Calculated properties

A 2D sheet of CdI2-type hafnium diselenide (4 layers thick) was studied in rVV10, where its electron affinity equals 5.18 eV.